Task: estimate the PBE0-D3(BJ)//ωB97X-D3(BJ) result for the gas-phase dissociative ionization e⁻ + Co(acac)(CO) → Co(CO) + acac⁺ (rearranged) + 2 e⁻ (acac: acetylacetonato) (remark: not checked against measurements).
Answer: 0 K thermochemical threshold energy 12.90 eV

Q: What does CCSD(T)//ωB97X-D3(BJ) give for the gas-phase dissociative electron attachment e⁻ + SiMe2F(NHSiMe3) → SiMe2(NHSiMe3)⁻ + F (remark: not checked against measurements)?
A: The 0 K thermochemical threshold energy is 5.88 eV.

Task: estimate the CCSD(T)//ωB97X-D3(BJ) result for electron-induced fragmentation of gas-phase Nb(vinyl)Cl<sub>4</sub> into C<sub>2</sub>H<sub>3</sub>⁺, neutral NbCl<sub>4</sub> and 2 electrons (remark: not checked against measurements; some of this molecule's thresholds have a large triples correction).
Answer: 0 K thermochemical threshold energy 10.69 eV

Task: estimate the PBE0-D3(BJ)//ωB97X-D3(BJ) result for the gas-phase dissociative ionization e⁻ + Hf(NiPr2)(OMe)3 → Hf(NiPr2)(OMe)2 + OCH3⁺ (rearranged) + 2 e⁻ (remark: not checked against measurements).
Answer: 0 K thermochemical threshold energy 12.29 eV

Task: estimate the B2GP-PLYP-D3(BJ)//ωB97X-D3(BJ) result for OAc⁻ formation from gaseous Sc(OAc)<sub>3</sub> by electron-induced ion-pair dissociation, leaving Sc(OAc)<sub>2</sub>⁺ (remark: not checked against measurements).
Answer: 0 K thermochemical threshold energy 8.27 eV

Task: estimate the CCSD(T)//ωB97X-D3(BJ) result for the gas-phase dissociative electron attachment e⁻ + PtMe3(NH2) → PtMe3 + NH2⁻ (remark: not checked against measurements).
Answer: 0 K thermochemical threshold energy 1.94 eV

Task: estimate the PBE0-D3(BJ)//ωB97X-D3(BJ) result for the gas-phase dissociative ionization e⁻ + Ta(NMe2)4 → Ta(NMe2)3 + NMe2⁺ (rearranged) + 2 e⁻ (remark: not checked against measurements).
Answer: 0 K thermochemical threshold energy 9.49 eV

Task: estimate the PBE0-D3(BJ)//ωB97X-D3(BJ) result for the gas-phase dissociative electron attachment e⁻ + ScH(NMe2)2 → ScH(NMe2)⁻ + NMe2 (remark: not checked against measurements).
Answer: 0 K thermochemical threshold energy 3.12 eV